the (101) V5MoMn4 surface (P4/mmm) (5.6 Å film) was studied in HSE06, where its work function Φ equals 4.01 eV.
A neutral scandium vacancy (V_Sc) (next to 2 In and 10 Sc) in Sc7In (Fm-3m) (32-atom cell) was studied in r2SCAN, where its avg. 1NN radial relaxation around the defect (+ outward, − inward) equals -0.022 angstrom and its maximum host-atom displacement Δr_max equals 0.069 angstrom.
Within HISS, Nb3Ir (Pm-3n) (remark: doubtful: the average over energy may be far from the value at the Fermi level itself, and can even change the other way) is found to have a density of electronic states g(E) within roughly 0.4 eV on either side of the Fermi level of 0.412 states/eV per atom.
Within MS1, a thin (110)-oriented layer of V5Cr3 (about 8 Å thick, with Mo for the outermost Cr) is found to have a work function Φ of 4.85 eV.
Within r2SCAN, ordered InP0.5As0.5 (Pca21) is found to have a cell length a of 7.347 angstrom, a lattice parameter b of 7.355 angstrom and a cell length c of 7.339 angstrom.
the (10-11) Ag2Cu3 surface (R-3m) (4.7 Å film) was studied in PBEsol, where its density of electronic states g(E) within roughly 0.2 eV on either side of the Fermi level equals 0.278 states/eV per atom.
A thin (100)-oriented layer of CaMn2NP (about 7 Å thick (on the ordered crystal's own axes), with Zn for the outermost Mn) was studied in HSE06, where its density of electronic states g(E) within roughly 0.2 eV on either side of the Fermi level equals 0.262 states/eV per atom, its DOS spin polarization near EF equals 12.10 % and its largest atomic spin magnetic moment equals 2.664 Bohr magnetons.
Sr2AlO3H (I4mm) was studied in LDA, where its theoretical maximum gap around the Fermi energy equals 3.665 eV and its theoretical HOMO-LUMO energy gap ΔEHL equals 3.665 eV.
Within PET-OMat-S (machine-learned potential), a neutral phosphorus vacancy (V_P) (site 3 of 4) in Fe3CoP4 (Pm) (32-atom cell, from the pure elements) is found to have a ΔEf of 2.82 eV.
the (10-10) HfN surface (P63/mmc) (13.5 Å film) was studied in r²SCAN+D3(BJ), where its work function Φ equals 3.94 eV. In experiments on HfN (Fm-3m), the work function is 3.7 eV.
A tungsten substitutional on tantalum (W_Ta) in TaVO5 (P4/n) (1 in 4) was studied in WC (remark: doubtful), where its total magnetization of the cell equals 0.099 Bohr magnetons and its largest atomic spin magnetic moment equals 0.022 Bohr magnetons.
TiIrRhIn (I-4m2) was studied in LDA (VWN), where its density of electronic states g(E) within roughly 0.4 eV on either side of the Fermi level equals 0.385 states/eV per atom.
the (001) ZrCoGe surface (Pnma) (10.7 Å film) was studied in PBEsol, where its density of electronic states g(E) within roughly 0.2 eV on either side of the Fermi level equals 0.922 states/eV per atom.
CuTa2O6 (P-1) was studied in PBEsol (remark: not the ground state), where its θD from elastic constants equals 380.1 K.
Within mBEEF, the (100) surface of WSi (P4/nmm) (11.0 Å film) is found to have a density of electronic states g(E) within roughly 0.2 eV on either side of the Fermi level of 0.465 states/eV per atom.
the (10-10) TiTa2Mo6 surface (P-31m) (13.3 Å film) was studied in BEEF-vdW, where its density of electronic states g(E) within roughly 0.2 eV on either side of the Fermi level equals 0.847 states/eV per atom.